Computed values

## NaLiSi2O5·2H2O (C2/c), holes
r2SCAN + SOC results
(S²σ/τ)_max at T = 300 K: 13 ×10¹⁰ W/(m K² s)
(S²σ/τ)_max at T = 600 K: 17 ×10¹⁰ W/(m K² s)
(S²σ/τ)_max at T = 900 K: 15 ×10¹⁰ W/(m K² s)

## monoclinic La₃Ge₃Cl₂ (C2/m), free carriers (electrons)
HSE06 + SOC results
(S²σ/τ)_max at T = 300 K: 0.54 ×10¹⁰ W/(m K² s)
(S²σ/τ)_max at T = 600 K: 2.2 ×10¹⁰ W/(m K² s)
(S²σ/τ)_max at T = 900 K: 5.6 ×10¹⁰ W/(m K² s)

## rhombohedral Ba₆Y₂W₃O₁₈ (R3̄m), valence-band holes
HSE06 + SOC results
(S²σ/τ)_max at T = 300 K: 21 ×10¹⁰ W/(m K² s)
(S²σ/τ)_max at T = 600 K: 33 ×10¹⁰ W/(m K² s)
(S²σ/τ)_max at T = 900 K: 35 ×10¹⁰ W/(m K² s)

## trigonal SrZrTeO₆ (P3̄1c), free carriers (electrons)
r2SCAN + SOC results
(S²σ/τ)_max at T = 300 K: 7.4 ×10¹⁰ W/(m K² s)
(S²σ/τ)_max at T = 600 K: 17 ×10¹⁰ W/(m K² s)
(S²σ/τ)_max at T = 900 K: 24 ×10¹⁰ W/(m K² s)

## monoclinic BaTi₂O₅ (barium dititanate) (C2), valence-band holes
r2SCAN + SOC results
(S²σ/τ)_max at T = 300 K: 5.9 ×10¹⁰ W/(m K² s)
(S²σ/τ)_max at T = 600 K: 8.9 ×10¹⁰ W/(m K² s)
(S²σ/τ)_max at T = 900 K: 13 ×10¹⁰ W/(m K² s)

## BaZn(CO3)F2 (P63/m), electrons
HSE06 + SOC results
(S²σ/τ)_max at T = 300 K: 2.9 ×10¹⁰ W/(m K² s)
(S²σ/τ)_max at T = 600 K: 9.5 ×10¹⁰ W/(m K² s)
(S²σ/τ)_max at T = 900 K: 18 ×10¹⁰ W/(m K² s)

## La2Zr2O5Se2 (I4/mmm), holes
r2SCAN + SOC results
peak τ-scaled power factor σS²/τ at 900 K under the constraint abs(S) ≥ 100 μV K⁻¹: 16 ×10¹⁰ W/(m K² s)

## monoclinic Al₂Te₅ (C2/m), free carriers (electrons)
r2SCAN + SOC results
remark: The undoped crystal's own electrons and holes change the coefficient by 10 μV/K or more up to 10¹⁸ per cm³ at 900 K, and the second set's often at heavier doping and lower temperature too. Those values hang on the gap, and on giving electrons and holes the same relaxation time. r2SCAN usually makes a gap too narrow. HSE06 gives these bands a gap of 1.38 eV
peak τ-scaled power factor σS²/τ at 300 K under the constraint abs(S) ≥ 100 μV K⁻¹: 4.7 ×10¹⁰ W/(m K² s)
peak τ-scaled power factor σS²/τ at 600 K under the constraint abs(S) ≥ 100 μV K⁻¹: 18 ×10¹⁰ W/(m K² s)

## tetragonal Sr₃Zr₂O₇ (I4/mmm), free carriers (electrons)
HSE06 + SOC results
(S²σ/τ)_max at T = 300 K: 5.7 ×10¹⁰ W/(m K² s)
(S²σ/τ)_max at T = 600 K: 14 ×10¹⁰ W/(m K² s)
(S²σ/τ)_max at T = 900 K: 26 ×10¹⁰ W/(m K² s)

## tetragonal Pr₂Ti₂O₅S₂ (I4/mmm), valence-band holes
r2SCAN + SOC results
remark: The undoped crystal's own electrons and holes change the coefficient by 10 μV/K or more up to 10¹⁸ per cm³ at 900 K, and the second set's often at heavier doping and lower temperature too. Those values hang on the gap, and on giving electrons and holes the same relaxation time. r2SCAN usually makes a gap too narrow. In the DFT code and without spin-orbit coupling, HSE06 gives these bands a gap of 2.05 eV
(S²σ/τ)_max at T = 300 K: 4.5 ×10¹⁰ W/(m K² s)
(S²σ/τ)_max at T = 600 K: 15 ×10¹⁰ W/(m K² s)
(S²σ/τ)_max at T = 900 K: 33 ×10¹⁰ W/(m K² s)

## cubic In₃AlP₄ (P4̄3m), free carriers (electrons)
r2SCAN + SOC results
(S²σ/τ)_max at T = 300 K: 12 ×10¹⁰ W/(m K² s)
(S²σ/τ)_max at T = 600 K: 46 ×10¹⁰ W/(m K² s)
(S²σ/τ)_max at T = 900 K: 99 ×10¹⁰ W/(m K² s)

## rhombohedral AgInSe₂ (silver indium selenide) (R3m), free carriers (electrons)
r2SCAN + SOC results
remark: The undoped crystal's own electrons and holes change the coefficient by 10 μV/K or more up to 10²⁰ per cm³ at 300 K, up to 10²⁰ at 600 K and up to 10²⁰ at 900 K, and the second set's often at heavier doping and lower temperature too. Those values hang on the overlap, and on giving electrons and holes the same relaxation time. r2SCAN can close a real gap. HSE06 gives these bands no gap
(S²σ/τ)_max at T = 300 K: 4.1 ×10¹⁰ W/(m K² s)
(S²σ/τ)_max at T = 600 K: 6.5 ×10¹⁰ W/(m K² s)
(S²σ/τ)_max at T = 900 K: 10 ×10¹⁰ W/(m K² s)

## orthorhombic ZrOsSi (Pnma), free carriers (electrons)
HSE06 + SOC results
(S²σ/τ)_max at T = 300 K: 33 ×10¹⁰ W/(m K² s)
(S²σ/τ)_max at T = 600 K: 73 ×10¹⁰ W/(m K² s)
(S²σ/τ)_max at T = 900 K: 89 ×10¹⁰ W/(m K² s)

## monoclinic SrCuInS₃ (P2₁/m), valence-band holes
r2SCAN + SOC results
remark: The undoped crystal's own electrons and holes change the coefficient by 10 μV/K or more up to 10¹⁸ per cm³ at 900 K, and the second set's often at heavier doping and lower temperature too. Those values hang on the gap, and on giving electrons and holes the same relaxation time. r2SCAN usually makes a gap too narrow. HSE06 gives these bands a gap of 1.67 eV
(S²σ/τ)_max at T = 300 K: 13 ×10¹⁰ W/(m K² s)
(S²σ/τ)_max at T = 600 K: 17 ×10¹⁰ W/(m K² s)
(S²σ/τ)_max at T = 900 K: 19 ×10¹⁰ W/(m K² s)

## niobium trisulfide-I (P1̄), free carriers (electrons)
HSE06 + SOC results
(S²σ/τ)_max at T = 300 K: 8.6 ×10¹⁰ W/(m K² s)
(S²σ/τ)_max at T = 600 K: 24 ×10¹⁰ W/(m K² s)
(S²σ/τ)_max at T = 900 K: 43 ×10¹⁰ W/(m K² s)

## cubic NaBa₄B₃N₆ (Im3̄m), free carriers (electrons)
r2SCAN + SOC results
(S²σ/τ)_max at T = 300 K: 12 ×10¹⁰ W/(m K² s)
(S²σ/τ)_max at T = 600 K: 39 ×10¹⁰ W/(m K² s)
(S²σ/τ)_max at T = 900 K: 68 ×10¹⁰ W/(m K² s)

## rhombohedral CdGaSbS (R3m), free carriers (electrons)
r2SCAN + SOC results
remark: The undoped crystal's own electrons and holes change the coefficient by 10 μV/K or more up to 10¹⁸ per cm³ at 600 K and up to 10¹⁸ at 900 K, and the second set's often at heavier doping and lower temperature too. Those values hang on the gap, and on giving electrons and holes the same relaxation time. r2SCAN usually makes a gap too narrow. HSE06 gives these bands a gap of 0.68 eV
peak τ-scaled power factor σS²/τ at 900 K under the constraint abs(S) ≥ 100 μV K⁻¹: 7.6 ×10¹⁰ W/(m K² s)

## tetragonal LaTaO₄ (lanthanum tantalate) (I4₁/a), free carriers (electrons)
r2SCAN + SOC results
(S²σ/τ)_max at T = 300 K: 19 ×10¹⁰ W/(m K² s)
(S²σ/τ)_max at T = 600 K: 29 ×10¹⁰ W/(m K² s)
(S²σ/τ)_max at T = 900 K: 28 ×10¹⁰ W/(m K² s)

## rhombohedral Mg₄Te₃Se (R3m), valence-band holes
HSE06 + SOC results
(S²σ/τ)_max at T = 300 K: 4.0 ×10¹⁰ W/(m K² s)
(S²σ/τ)_max at T = 600 K: 14 ×10¹⁰ W/(m K² s)
(S²σ/τ)_max at T = 900 K: 26 ×10¹⁰ W/(m K² s)

## kotoite (magnesium orthoborate), free carriers (electrons)
r2SCAN + SOC results
(S²σ/τ)_max at T = 300 K: 2.9 ×10¹⁰ W/(m K² s)
(S²σ/τ)_max at T = 600 K: 8.0 ×10¹⁰ W/(m K² s)
(S²σ/τ)_max at T = 900 K: 15 ×10¹⁰ W/(m K² s)

## triclinic BaCu₂SnSeS₃ (P1), valence-band holes
r2SCAN + SOC results
remark: The undoped crystal's own electrons and holes change the coefficient by 10 μV/K or more up to 10¹⁸ per cm³ at 900 K, and the second set's often at heavier doping and lower temperature too. Those values hang on the gap, and on giving electrons and holes the same relaxation time. r2SCAN usually makes a gap too narrow. HSE06 gives these bands a gap of 1.97 eV
(S²σ/τ)_max at T = 300 K: 14 ×10¹⁰ W/(m K² s)
(S²σ/τ)_max at T = 600 K: 29 ×10¹⁰ W/(m K² s)
(S²σ/τ)_max at T = 900 K: 37 ×10¹⁰ W/(m K² s)

## rhombohedral HgCdSeS (R3m), valence-band holes
r2SCAN + SOC results
remark: The undoped crystal's own electrons and holes change the coefficient by 10 μV/K or more up to 10¹⁸ per cm³ at 300 K, up to 10¹⁹ at 600 K and up to 10²⁰ at 900 K, and the second set's often at heavier doping and lower temperature too. Those values, of which some even have their sign reversed, hang on the gap, and on giving electrons and holes the same relaxation time. r2SCAN usually makes a gap too narrow. HSE06 gives these bands a gap of 0.58 eV
peak τ-scaled power factor σS²/τ at 300 K under the constraint abs(S) ≥ 100 μV K⁻¹: 6.6 ×10¹⁰ W/(m K² s)

## monoclinic SO₃ (sulfur trioxide) (P2₁/c), valence-band holes
r2SCAN + SOC results
(S²σ/τ)_max at T = 300 K: 7.3 ×10¹⁰ W/(m K² s)
(S²σ/τ)_max at T = 600 K: 11 ×10¹⁰ W/(m K² s)
(S²σ/τ)_max at T = 900 K: 12 ×10¹⁰ W/(m K² s)

## Cd2Sn2Sb3As (C2), holes
r2SCAN + SOC results
remark: The undoped crystal's own electrons and holes change the coefficient by 10 μV/K or more up to 10¹⁹ per cm³ at 300 K, up to 10¹⁹ at 600 K and up to 10²⁰ at 900 K, and the second set's often at heavier doping and lower temperature too. Those values, of which some even have their sign reversed, hang on the gap, and on giving electrons and holes the same relaxation time. r2SCAN usually makes a gap too narrow. HSE06 gives these bands a gap of 0.04 eV
peak τ-scaled power factor σS²/τ at 300 K under the constraint abs(S) ≥ 100 μV K⁻¹: 3.9 ×10¹⁰ W/(m K² s)
peak τ-scaled power factor σS²/τ at 600 K under the constraint abs(S) ≥ 100 μV K⁻¹: 15 ×10¹⁰ W/(m K² s)
peak τ-scaled power factor σS²/τ at 900 K under the constraint abs(S) ≥ 100 μV K⁻¹: 33 ×10¹⁰ W/(m K² s)